DFT results

* the reaction Al(CH3CH(CH3)O)Cl* → AlCl* + CH3CH(CH3)O* on Al-terminated γ-TiAl(110): optB88-vdW//rev-vdW-DF2 (remark: this method puts whole depositions too far uphill) reaction energy (each species adsorbed separately) 0.40 eV
* Si(110) terminated with one H per outermost Si atom, etch step (*Si)(*SiH)2SiCl + Cl(g) → (*SiH)2SiCl2 + *Si• (Cl• breaking the Si-Si back bond), 1.25 nm² slab cell: r²SCAN+rVV10 (remark: not checked against measurements; without the halogen atom's spin-orbit coupling) reaction energy (from the separated reactants to the product) -1.73 eV
* bare wz-ZnO(101̄0), ligand transfer O* + BBr3 → O-BBr2* + Br*, which hands Br to a top Zn atom (originally bonded to 3 O), 1.34 nm² slab cell: ωB97M-V//r²SCAN+rVV10 (remark: not checked against measurements) reaction energy (from the separated reactants to the product) -3.57 eV
* clean Cu(111) surface, etch step XeF2(g) → F (on 3 Cu) + XeF (on 2 Cu) (XeF2 breaking its Xe-F bond), 0.88 nm² slab cell: RPBE//r²SCAN+rVV10 (remark: not checked against measurements) reaction energy (from the separated reactants to the product) -1.07 eV
* decomposition of adsorbed PH to H and P adatoms on the Si-terminated (101̄1) face of hexagonal-phase MoSi₂: RPBE//rev-vdW-DF2 (remark: not checked against measurements) reaction energy (each species adsorbed separately) -0.69 eV
* amorphous HfO₂ surface bearing 6.7 OH groups per nm², reaction O-H* + Hf(NMe2)4 → O-Hf(NMe2)3* + HNMe2 (Hf(NMe2)4 = tetrakis(dimethylamido)hafnium) at a full inhibitor layer of hexamethyldisilazane (bound by SiMe3(NHSiMe3) + H* → SiC3H9* + SiC3H11N; 2.5 per nm²), less one molecule per cell,, in-plane cell area 1.19 nm²: optB88-vdW//r²SCAN+rVV10 (remark: not checked against measurements; one patch of a glass that a learned potential made) reaction energy (from the separated reactants to the adsorbed products) -1.58 eV
* Ir(CH₂CHCH₂)₂(ads) → Ir(CH₂CHCH₂)(CH₂CHCH)(ads) + H(ads) on IrAl(110) with mixed Al/Ir termination: rev-vdW-DF2 (remark: this method puts whole depositions too far uphill; a bond is so stretched that an adsorbate may be little more than its pieces) reaction energy (each species adsorbed separately) -0.97 eV
* the reaction Sc(Me-amd)Cp2* → Sc(CH3NC(CH3)NCH2)Cp2* + H* on Al/Sc-terminated Al3Sc(111), Me-amd: N,N'-dimethylacetamidinate: r²SCAN+rVV10//rev-vdW-DF2 (remark: this method puts whole depositions too far uphill) reaction energy (each species adsorbed separately) -0.19 eV
* the reaction Ru(Me-amd)(CO)* → Ru(CO)* + Me-amd* on Ru/Si-terminated CsCl-type RuSi(110), Me-amd: N,N'-dimethylacetamidinate: RPBE//rev-vdW-DF2 (remark: this method puts whole depositions too far uphill) reaction energy (each species adsorbed separately) 0.41 eV
* reaction of adsorbed SiF with adsorbed H to form adsorbed HF and adsorbed Si on molybdenum (111): r²SCAN+rVV10//rev-vdW-DF2 (remark: not checked against measurements) reaction energy (each species adsorbed separately) 1.07 eV
* breakdown of CH₂C(C)C(C)CO already adsorbed on ruthenium (0001) into CH₂C(C)CC* and CO*: RPBE//rev-vdW-DF2 (remark: not checked against measurements) reaction energy (each species adsorbed separately) -0.62 eV
* amorphous SiO2 with 4.1 OH per nm², reaction O-H* + Ru(EtCp)2 → O-Ru(EtCp)* + EtCpH (Ru(EtCp)2 = bis(ethylcyclopentadienyl)ruthenium) at a full inhibitor layer of (3-aminopropyl)triethoxysilane (bound by APTES + H* → SiC7H18NO2* + C2H6O; 1.4 per nm²), 1.45 nm² cell: r²SCAN+rVV10 (remark: not checked against measurements; one patch of a glass that a learned potential made; the separated products may be too high; the slab has a lower form) reaction energy (from the separated reactants to the separated products) 1.82 eV
* splitting of chemisorbed Al(CH₃)₃Br into adsorbed Al(CH₃)₃ and a bromine adatom on Al-terminated Al₃Ta(110): r²SCAN+rVV10//rev-vdW-DF2 (remark: this method puts whole depositions too far uphill) reaction energy (each species adsorbed separately) -0.61 eV
* CH₃C(CH₃)O(ads) → CH₃C(CH₂)O(ads) + H(ads) on TiN(100) with mixed N/Ti termination: RPBE//rev-vdW-DF2 (remark: not checked against measurements) reaction energy (each species adsorbed separately) 0.07 eV
* amorphous Si3N4 with 4.3 NH2 and 4.3 NH per nm², reaction [C5H7O2]* + Ru(dmbd)(CO)3 → [C5H7O2]Ru(dmbd)(CO)2* + CO (Ru(dmbd)(CO)3 = tricarbonyl(2,3-dimethylbutadiene)ruthenium) at a full inhibitor layer of acetylacetone (enol) (bound by Hacac + NH2* → C5H7O2* + NH3; 3.4 per nm²), less one molecule per cell,, 1.16 nm² cell: optB88-vdW//r²SCAN+rVV10 (remark: not checked against measurements; its edge-sharing tetrahedra may be unusually reactive; one patch of a glass that a learned potential made; the slab has a lower form) reaction energy (from the separated reactants to the adsorbed products) 0.35 eV, reaction energy (from the separated reactants to the separated products) 0.57 eV
* the reaction Rh(CH2CHCH2)3* + O* → Rh(CH2CHCH2)2(CH2CHCH)* + OH* on Rh(111): r²SCAN+rVV10//rev-vdW-DF2 (remark: this method puts whole depositions too far uphill; the slab's lower magnetic state isn't used) reaction energy (each species adsorbed separately) -2.34 eV
* surface reaction SiCl₂OC(CH₃)(CHC(CH₃)(O))(ads) → acac(ads) + SiCl₂(ads) on PtSi(011) with Si termination (lattice parameters b < a < c), acac: acetylacetonate: RPBE//rev-vdW-DF2 (remark: not checked against measurements) reaction energy (each species adsorbed separately) 0.66 eV
* TiSi(210) surface reaction SiH₄* → SiH₃* + H* (Si-terminated slab, cell edges b < c < a): RPBE//rev-vdW-DF2 (remark: not checked against measurements) reaction energy (each species adsorbed separately) 0.03 eV
* amorphous SiBCN with 8% H (modelled as Si28B24N54C8H10), reaction Si-C + HBr → Si-Br + H-C of one molecule with one Si-C bond, at one 1.96 Å bond picked as typical, with the attacked Si bonded to 3 N and 1 C, and the leaving C to 1 B and 3 Si at angles of 80°, 108° and 134° to the bond: r²SCAN+rVV10 (remark: this method missed its lab check on reaction energies; the glass is a bond-switching model; other bonds change too; this glass's gap and easiest reactions may be those of defects; the molecule splits at another bond first) reaction energy (from the free gas and the empty glass, negative if favourable) -1.63 eV
* Cu₂O(100) with 5.6 bridging OH/nm² (model of native copper oxide), reaction O-[C4H12NSi]* + Hf(NMe2)4 → O-Hf(NMe2)3* + [C4H12NSi]NMe2 (Hf(NMe2)4 = tetrakis(dimethylamido)hafnium) at a full inhibitor layer of bis(dimethylamino)dimethylsilane (bound by SiMe2(NMe2)2 + H* → SiC4H12N* + C2H7N; 1.4 per nm²), in-plane cell area 1.43 nm²: HSE06-D3(BJ)//r²SCAN+rVV10 (remark: not checked against measurements; other bonds change too) reaction energy (from the separated reactants to the adsorbed products) -0.05 eV, reaction energy (from the separated reactants to the separated products) -0.57 eV
* the reaction Al(CH3)Cl* → AlCl* + CH3* on Al/Co-terminated CoAl(110): RPBE//rev-vdW-DF2 (remark: this method puts whole depositions too far uphill) reaction energy (each species adsorbed separately) -0.16 eV
* P-doped amorphous SiO2 (PSG) with eight Si atoms for every P atom (simulation cell Si₃₂P₄O₇₄), reaction Si-O + H2 → Si-H + H-O of one molecule with one Si-O bond, arithmetic mean across 3 typical bonds: r²SCAN+rVV10 (remark: this method missed its lab check on reaction energies; the glass is a bond-switching model) reaction energy (from the free gas and the empty glass, negative if favourable) 1.32 eV
* the reaction CHOH* → COH* + H* on Al-terminated Al3Ti(110): r²SCAN+rVV10//rev-vdW-DF2 (remark: not checked against measurements) reaction energy (each species adsorbed separately) 0.25 eV
* clean W(110) surface, reaction Mo(NtBu)2(NMe2)2 → Mo(NtBu)2(NMe2)* + NMe2* (Mo(NtBu)2(NMe2)2 = bis(tert-butylimido)bis(dimethylamido)molybdenum) at a full inhibitor layer of trimethoxy(propyl)silane (bound by Si(nPr)(OMe)3 → SiC5H13O2* + CH2O* + ½ H2; 2.0 per nm²), in-plane cell area 1.48 nm²: rev-vdW-DF2//r²SCAN+rVV10 (remark: not checked against measurements; a product has no bond to the surface, and might desorb; the inhibitors move aside, over an unknown barrier) reaction energy (from the separated reactants to the adsorbed products) 1.08 eV
* the reaction CHNH* → CNH* + H* on Hf/N-terminated HfN(100): rev-vdW-DF2 (remark: not checked against measurements; the program warned about an electronic state) reaction energy (each species adsorbed separately) 0.54 eV
* *CH₃N(CH)CHCN(CH₃)CH₃ + *O → *CH₃N(CH)CHCN(CH₂)CH₃ + *OH on Co(0001): r²SCAN+rVV10//rev-vdW-DF2 (remark: not checked against measurements; its magnetic state may differ from rev-vdW-DF2's) reaction energy (each species adsorbed separately) 0.03 eV
* organosilicate glass (SiCOH) with CH3/Si = 1 (Si₂₂C₂₂O₃₃H₆₆ model), reaction Si-CH3 + H2 → Si-H + CH4 of one molecule with one Si-CH3 bond, attack on Si bonded to 3 O and 1 C, cleaving one 1.85 Å bond to C that carries 3 H and 1 Si, at 110°, 110° and 113° to that bond, site chosen for low product energy: PBE0-D3(BJ) on r²SCAN+rVV10 geometries (remark: the same calculation in r2SCAN+rVV10 missed its lab check on reaction energies; the glass is a bond-switching model) reaction energy (from the free gas and the empty glass, with the by-product removed to the gas, negative if favourable) -0.16 eV
* hydrogenated amorphous silicon nitride (a-SiN:H, 20 at.% H, Si₄₄N₆₂H₂₆ supercell), reaction Si-N + NH3 → Si-NH2 + H-N of one molecule with one Si-N bond, for a single 1.78 Å bond selected for its low transition-state energy, attacked Si coordinated by 1 H and 3 N, leaving N by 3 Si at 107° and 120° to that bond: PBE0-D3(BJ) on r²SCAN+rVV10 geometries (remark: the same calculation in r2SCAN+rVV10 missed its lab check on reaction energies; the glass is a bond-switching model) reaction energy (from the free gas and the empty glass, negative if favourable) -0.81 eV
* otherwise chlorine-covered, 2×1-reconstructed (001) surface of silicon, reaction Br* + H* → HBr(g) (recombinative desorption) at the two atoms of one dimer (Ge-Br and Ge-H), A_cell = 2.36 nm²: HSE06-D3(BJ)//r²SCAN+rVV10 (remark: not checked against measurements) reaction energy (to the separated products) 2.32 eV, reaction energy (to the adsorbed products, before desorption) 1.59 eV, desorption energy of the gaseous product 0.73 eV
* reaction Si(CH3)(OC(CF3)(CHC(CF3)(O)))* → hfac* + SiCH3* on Ir(111), hfac: hexafluoroacetylacetonate: RPBE//rev-vdW-DF2 (remark: not checked against measurements) reaction energy (each species adsorbed separately) 0.09 eV
* hydroxylated α-Al2O3(1-102), with 4.1 terminal OH and 4.1 bridging OH per nm², reaction O-H* + SiMe3(NMe2) → O-SiMe3* + HNMe2 (first ligand exchange), in-plane supercell area 1.22 nm²: ωB97M-V//r²SCAN+rVV10 (remark: not checked against measurements) reaction energy (from the separated reactants to the separated products, at the best site found) -1.11 eV
* splitting of chemisorbed CH₂N into adsorbed HCN and a hydrogen adatom on Si-terminated Mo₅Si₃(110): optB88-vdW//rev-vdW-DF2 (remark: not checked against measurements) reaction energy (each species adsorbed separately) 0.46 eV